formula; space group; functional; result
BaSr₂Fe₂O₆; No. 139; r2SCAN+U; "average net Bader charge per Ba atom 1.54 e; average net Bader charge per Sr atom 1.60 e; average net Bader charge per Fe atom 1.75 e; average net Bader charge per O atom -1.37 e"
TlGeSbO6; P-31c; DFT-r2SCAN; "average net Bader charge per Tl atom 1.78 e; average net Bader charge per Ge atom 2.54 e; average net Bader charge per Sb atom 3.07 e; average net Bader charge per O atom -1.23 e"
CaSc₃Pt₄; No. 123; DFT-r2SCAN; "average net Bader charge per Ca atom 1.34 e; average net Bader charge per Sc atom 1.68 e; average net Bader charge per Pt atom -1.59 e"
Ba₂MgO₂Cl₂; No. 139; DFT-r2SCAN; "average net Bader charge per Ba atom 1.54 e; average net Bader charge per Mg atom 1.74 e; average net Bader charge per O atom -1.57 e; average net Bader charge per Cl atom -0.84 e"
FeZn₁₃; No. 12; DFT-r2SCAN; "average net Bader charge per Fe atom -0.12 e; average net Bader charge per Zn atom 0.01 e"
La₂ZnAl; No. 123; DFT-r2SCAN; "average net Bader charge per La atom 1.11 e; average net Bader charge per Zn atom -1.05 e; average net Bader charge per Al atom -1.17 e"
La₉In₂Ga; No. 123; DFT-r2SCAN; "average net Bader charge per La atom 0.57 e; average net Bader charge per In atom -1.72 e; average net Bader charge per Ga atom -1.68 e"
Y₃GeOS; No. 11; DFT-r2SCAN; "average net Bader charge per Y atom 1.78 e; average net Bader charge per Ge atom -2.30 e; average net Bader charge per O atom -1.45 e; average net Bader charge per S atom -1.59 e"
Ba₂SrAl₂Sn₂; No. 71; DFT-r2SCAN; "average net Bader charge per Ba atom 1.16 e; average net Bader charge per Sr atom 1.38 e; average net Bader charge per Sn atom -1.96 e"
Ti₈AlSn₂; No. 12; DFT-r2SCAN; "average net Bader charge per Ti atom 0.50 e; average net Bader charge per Al atom -0.96 e; average net Bader charge per Sn atom -1.52 e"
Sr₂ZnPtO₆; No. 12; DFT-r2SCAN; "average net Bader charge per Sr atom 1.64 e; average net Bader charge per Zn atom 1.45 e; average net Bader charge per Pt atom 1.92 e; average net Bader charge per O atom -1.11 e"
La₂TiVO₆; No. 14; r2SCAN+U; "average net Bader charge per La atom 2.13 e; average net Bader charge per Ti atom 2.31 e; average net Bader charge per V atom 1.61 e; average net Bader charge per O atom -1.36 e"
LaSbS; No. 129; r2SCAN+rVV10; "average net Bader charge per La atom 1.79 e; average net Bader charge per Sb atom -0.47 e; average net Bader charge per S atom -1.32 e"
YNi₂Al; No. 59; DFT-r2SCAN; "average net Bader charge per Y atom 1.67 e; average net Bader charge per Ni atom -1.56 e; average net Bader charge per Al atom 1.45 e"
Sc₄Rh₃Pd; No. 123; DFT-r2SCAN; "average net Bader charge per Sc atom 1.58 e; average net Bader charge per Rh atom -1.62 e; average net Bader charge per Pd atom -1.47 e"
MnAuGa; No. 187; DFT-r2SCAN; "average net Bader charge per Mn atom 0.86 e; average net Bader charge per Au atom -1.02 e; average net Bader charge per Ga atom 0.16 e"
AgCrTiS₄; No. 1; DFT-r2SCAN; "average net Bader charge per Ag atom 0.53 e; average net Bader charge per Cr atom 1.40 e; average net Bader charge per Ti atom 1.86 e; average net Bader charge per S atom -0.95 e"
RbBaHgBr₅; No. 15; r2SCAN+rVV10; "average net Bader charge per Rb atom 0.87 e; average net Bader charge per Ba atom 1.56 e; average net Bader charge per Hg atom 0.72 e; average net Bader charge per Br atom -0.63 e"
Ta₉O₂₁(PO₄); No. 82; DFT-r2SCAN; "average net Bader charge per Ta atom 3.07 e; average net Bader charge per P atom 3.90 e; average net Bader charge per O atom -1.26 e"
indium(II) telluride (InTe); No. 194; r2SCAN+rVV10; "average net Bader charge per In atom 0.67 e; average net Bader charge per Te atom -0.67 e"
NbZn₂Ga; No. 123; DFT-r2SCAN; "average net Bader charge per Nb atom 0.78 e; average net Bader charge per Zn atom -0.21 e; average net Bader charge per Ga atom -0.36 e"
BaGe2; Pnma; DFT-r2SCAN; "average net Bader charge per Ba atom 1.33 e; average net Bader charge per Ge atom -0.67 e"
Mg₄Au₂Zn; No. 166; DFT-r2SCAN; "average net Bader charge per Mg atom 1.55 e; average net Bader charge per Au atom -2.72 e; average net Bader charge per Zn atom -0.75 e"
Pd₈In₂Sn; No. 12; DFT-r2SCAN; "average net Bader charge per Pd atom -0.30 e; average net Bader charge per In atom 0.77 e; average net Bader charge per Sn atom 0.82 e"
indium orthotantalate (InTaO₄); No. 30; DFT-r2SCAN; "average net Bader charge per In atom 2.04 e; average net Bader charge per Ta atom 3.03 e; average net Bader charge per O atom -1.27 e"
ScCu3; Pm-3n; DFT-r2SCAN; "average net Bader charge per Sc atom 1.52 e; average net Bader charge per Cu atom -0.51 e"
La5Rh2Pt2; Cmce; DFT-r2SCAN; "average net Bader charge per La atom 1.33 e; average net Bader charge per Rh atom -1.57 e; average net Bader charge per Pt atom -1.76 e"
Na₂HfSi₄O₁₁; No. 15; DFT-r2SCAN; "average net Bader charge per Na atom 0.90 e; average net Bader charge per Hf atom 2.83 e; average net Bader charge per Si atom 3.34 e; average net Bader charge per O atom -1.64 e"
SrPd₂Ag; No. 166; DFT-r2SCAN; "average net Bader charge per Sr atom 1.37 e; average net Bader charge per Pd atom -0.58 e; average net Bader charge per Ag atom -0.21 e"
Y₈As₃PSe₃; No. 166; r2SCAN+rVV10; "average net Bader charge per Y atom 1.62 e; average net Bader charge per As atom -2.03 e; average net Bader charge per P atom -2.04 e; average net Bader charge per Se atom -1.61 e"
LiPdAl₂; No. 225; DFT-r2SCAN; "average net Bader charge per Li atom 0.83 e; average net Bader charge per Pd atom -3.51 e; average net Bader charge per Al atom 1.34 e"
C38H8F20Mo2N2O8; P-1; r2SCAN+rVV10; "average net Bader charge per N atom -1.32 e; average net Bader charge per H atom 0.09 e; average net Bader charge per Mo atom 1.52 e; average net Bader charge per C atom 0.58 e; average net Bader charge per O atom -1.22 e; average net Bader charge per F atom -0.67 e"